transition-state theory on r2SCAN+rVV10 run on bare Ru(0001), reaction [C3H5O]* + Ru(tmm)(CO)3 → [C3H5O]Ru(tmm)(CO)2* + CO (Ru(tmm)(CO)3 = tricarbonyl(trimethylenemethane)ruthenium) at a full inhibitor layer of acetone (bound by acetone → C3H5O* + ½ H2; 4.4 per nm²), 1.57 nm² cell, gas at 10 Pa (remark: not checked against measurements; from a constrained structure, not a true saddle; the final products' energy is unknown; with estimated vibrations) finished: log10 of the net rate per site in s⁻¹ at 150 °C, for this reaction in the absence of competing ones = -21.6, log10 of the net rate per site in s⁻¹ at 250 °C, for this reaction in the absence of competing ones = -17.7, log10 of the net rate per site in s⁻¹ at 350 °C, for this reaction in the absence of competing ones = -15.0
transition-state theory on optB88-vdW//r2SCAN+rVV10 run on bare Cu(111), reaction Ru(EtCp)2 → C14H17Ru* + H* (by C-H scission; Ru(EtCp)2 = bis(ethylcyclopentadienyl)ruthenium) at a full inhibitor layer of 1,3-diisopropylimidazol-2-ylidene (bound by IiPr → IiPr*; 1.3 per nm²), 1.48 nm² cell, gas at 10 Pa (remark: not checked against measurements; assumes that the H is carried off; with estimated vibrations) finished: log10 of the net rate per site in s⁻¹ at 150 °C, for this reaction in the absence of competing ones = -15.8, log10 of the net rate per site in s⁻¹ at 250 °C, for this reaction in the absence of competing ones = -12.9, log10 of the net rate per site in s⁻¹ at 350 °C, for this reaction in the absence of competing ones = -10.9
transition-state theory on rev-vdW-DF2//r2SCAN+rVV10 run on bare Mo(110) surface, reaction MoF6 → MoF5* + F* at a full inhibitor layer of acetylacetone (enol) (bound by Hacac → C5H7O2* + ½ H2; 3.3 per nm²), supercell area 1.54 nm², p_gas = 10 Pa (remark: not checked against measurements; a product has no bond to the surface, and might desorb; each molecule is taken to wait as the bound ion; the adsorbed precursor is ionized, so this holds only at about one per cell; the product can fall back, so it assumes a further step that takes 1 s; with estimated vibrations) finished: log10 of the net rate per site in s⁻¹ at 250 °C, for this reaction in the absence of competing ones = -6.4, log10 of the net rate per site in s⁻¹ at 400 °C, for this reaction in the absence of competing ones = -4.5, log10 of the net rate per site in s⁻¹ at 550 °C, for this reaction in the absence of competing ones = -5.7
transition-state theory on HSE06-D3(BJ)//r2SCAN+rVV10 run on amorphous HfO2 with 6.7 OH per nm², reaction [C6H5FN]* + HfCl4 → Cl* + [C6H5FN]HfCl3 at a full inhibitor layer of FC6H4NH2 (bound by FC6H4NH2 + OH* → C6H5NF* + H2O; 3.3 per nm²), 1.19 nm² cell, gas at 10 Pa (remark: not checked against measurements; from a constrained structure, not a true saddle; in the adsorbed product the ligand only bridges to the surface; one patch of a glass that a learned potential made; the constraint may raise the top; with estimated vibrations) finished: log10 of the net rate per site in s⁻¹ at 150 °C, for this reaction in the absence of competing ones = 0.1, log10 of the net rate per site in s⁻¹ at 250 °C, for this reaction in the absence of competing ones = -0.1, log10 of the net rate per site in s⁻¹ at 350 °C, for this reaction in the absence of competing ones = -0.3
transition-state theory on rev-vdW-DF2//r2SCAN+rVV10 run on TiN(100) (clean surface), reaction [C4H9S]* + InCp → C5H5* + [C4H9S]In (InCp = (cyclopentadienyl)indium) at a full inhibitor layer of butanethiol (bound by BuSH → C4H9S* + ½ H2; 5.6 per nm²), supercell area 1.78 nm², p_gas = 10 Pa (remark: not checked against measurements; from a constrained structure, not a true saddle; the final products' energy is unknown; the reference layer relaxed to a lower form; with estimated vibrations) finished: log10 of the net rate per site in s⁻¹ at 150 °C, for this reaction in the absence of competing ones = -41.9, log10 of the net rate per site in s⁻¹ at 250 °C, for this reaction in the absence of competing ones = -33.9, log10 of the net rate per site in s⁻¹ at 350 °C, for this reaction in the absence of competing ones = -28.3
transition-state theory on ωB97M-V//r2SCAN+rVV10 run on β-Si₃N₄(0001) with 6.0 Si-H/nm² and 6.0 NH/nm², reaction Si-H* + Ru(dmbd)(CO)3 → Si-Ru(CO)3(dmbd·H)* (Ru(dmbd)(CO)3 = tricarbonyl(2,3-dimethylbutadiene)ruthenium), supercell area 1.50 nm², p_gas = 10 Pa (remark: r2SCAN+rVV10 missed its lab check on sticking probabilities; the product can fall back, so it assumes a further step that takes 1 s; with estimated vibrations) finished: log10 of the net rate per site in s⁻¹ at 150 °C, for this reaction in the absence of competing ones = -20.3, log10 of the net rate per site in s⁻¹ at 250 °C, for this reaction in the absence of competing ones = -19.1, log10 of the net rate per site in s⁻¹ at 350 °C, for this reaction in the absence of competing ones = -18.3, log10 of the net rate per site in s⁻¹ at 450 °C, for this reaction in the absence of competing ones = -17.6
transition-state theory on r2SCAN+rVV10 run on (0001) surface of wurtzite CoO bearing 5.7 bridging OH groups per square nanometre, representing cobalt native oxide, reaction Mo(C6H6)2 → Mo(C6H6)* + C6H6, supercell area 1.40 nm², p_gas = 10 Pa (remark: this method missed its lab check on sticking probabilities; a lower path may exist; a structure isn't fully relaxed) finished: log10 of the net rate per site in s⁻¹ at 150 °C, for this reaction in the absence of competing ones = -2.3, log10 of the net rate per site in s⁻¹ at 250 °C, for this reaction in the absence of competing ones = -1.9, log10 of the net rate per site in s⁻¹ at 350 °C, for this reaction in the absence of competing ones = -1.5, log10 of the net rate per site in s⁻¹ at 450 °C, for this reaction in the absence of competing ones = -1.2
transition-state theory on HSE06-D3(BJ)//r2SCAN+rVV10 run on amorphous SiO₂ with 4.1×10¹⁴ OH/cm², reaction O-H* + Ru(EtCp)2 → O-Ru(EtCp)* + EtCpH (Ru(EtCp)2 = bis(ethylcyclopentadienyl)ruthenium) at a full inhibitor layer of phenylphosphonic acid (bound by PhPO3H2 + OH* → PC6H6O3* + H2O; 3.4 per nm²), less one molecule per cell,, supercell area 1.45 nm², p_gas = 10 Pa (remark: not checked against measurements; from a constrained structure, not a true saddle; one patch of a glass that a learned potential made; the separated products may be too high; the slab has a lower form; with estimated vibrations) finished: log10 of the net rate per site in s⁻¹ at 150 °C, for this reaction in the absence of competing ones = -25.3, log10 of the net rate per site in s⁻¹ at 250 °C, for this reaction in the absence of competing ones = -21.1, log10 of the net rate per site in s⁻¹ at 350 °C, for this reaction in the absence of competing ones = -18.3